Computed values

Formula  Space group  Case  observed  Functional  Result
gamma-TiCu  P4/nmm  at 2 GPa  -  PET-OMAD-S (machine-learned potential)  lowest optical-branch frequency at the BZ center (negative for an imaginary mode) 180.8 cm^-1
ordered Ge$_{0.375}$Si$_{0.625}$  Cmm2  -  -  GGA-PBE  lowest optical-branch frequency at the BZ center (negative for an imaginary mode) 90.32 cm^-1
Bi3AlO6  Cm  -  -  MACE-MPA-0 (machine-learned potential)  lowest optical-branch frequency at the BZ center (negative for an imaginary mode) -130.4 cm^-1
AuSbSn$_{2}$  P$\bar{3}$m1  -  -  GGA-PBE  lowest optical-branch frequency at the BZ center (negative for an imaginary mode) 51.92 cm^-1
NaPb$_{3}$ intermetallic  Pm$\bar{3}$m  -  -  vdW-DF-cx  lowest optical-branch frequency at the BZ center (negative for an imaginary mode) 48.43 cm^-1
La$_{2}$PbZrO$_{6}$ (lanthanum lead zirconium oxide)  R$\bar{3}$  -  -  r2SCAN+rVV10  lowest optical-branch frequency at the BZ center (negative for an imaginary mode) 70.66 cm^-1
AlBNAs  R3m  -  -  LDA  lowest optical-branch frequency at the BZ center (negative for an imaginary mode) 156.1 cm^-1
Zr$_{3}$Sn intermetallic  Fm$\bar{3}$m  in the unit cell of Ti$_{3}$Sn  -  GGA-PBE  lowest optical-branch frequency at the BZ center (negative for an imaginary mode) 164.3 cm^-1
Ni$_{3}$Co$_{4}$ intermetallic  I4/mmm  -  -  MACE-MPA-0 (machine-learned potential)  lowest optical-branch frequency at the BZ center (negative for an imaginary mode) 98.28 cm^-1
Ni$_{4}$CdGe (nickel cadmium germanide)  P$\bar{6}$m2  -  -  PET-OMat-S (machine-learned potential)  lowest optical-branch frequency at the BZ center (negative for an imaginary mode) -67.19 cm^-1
La2GeCl2  R-3m  -  -  MACE-MPA-0+D3(BJ) (machine-learned potential)  lowest optical-branch frequency at the BZ center (negative for an imaginary mode) 67.20 cm^-1
anatase titanium dioxide  I4$_{1}$/amd  -  -  GFN1-xTB (tight binding)  lowest optical-branch frequency at the BZ center (negative for an imaginary mode) -77.93 cm^-1
K2PdC2  P-3m1  -  -  vdW-DF-cx  lowest optical-branch frequency at the BZ center (negative for an imaginary mode) 51.63 cm^-1
hafnium germanate  Pc  -  -  MACE-MPA-0 (machine-learned potential)  lowest optical-branch frequency at the BZ center (negative for an imaginary mode) 93.44 cm^-1
ordered Si$_{0.5}$Ge$_{0.25}$Sn$_{0.25}$  P3m1  (0001) biaxial strain, ε = +1%  -  GFN1-xTB (tight binding)  lowest optical-branch frequency at the BZ center (negative for an imaginary mode) 35.24 cm^-1
fluorite CdF2  Fm-3m  -1% biaxial strain in the (111) plane  unstrained CdF2 (fluorite, Fm-3m): electronic permittivity 2.4, refractive index 1.576 (single crystal, at 589 nm)  GGA-PBE  lowest optical-branch frequency at the BZ center (negative for an imaginary mode) 188.3 cm^-1; mean clamped-ion dielectric constant 2.815; long-wavelength index of refraction (isotropic average) 1.678; refractive index difference n$_{e}$ − n$_{o}$ -0.003